First-principles data

According to DFT-LDA, the SrNiAgGe(100) surface (P4/nmm, #129) (5.9 Å film) has an electron work function of 2.41 eV.
According to DFT-LDA, the CoAl₆Ge₂(101̄0) surface (P6̄2m, #189) (23.0 Å film) has an electron work function of 4.18 eV.
According to r²SCAN, the VCrFe₂(110) surface (F4̄3m, #216) (6.0 Å film) (remark: doubtful) has an electron work function of 4.79 eV.
At the mBEEF level, the LaFe₂Si(112̄0) surface (R3m, #160) (7.8 Å film) (remark: doubtful) shows an electron work function of 3.71 eV.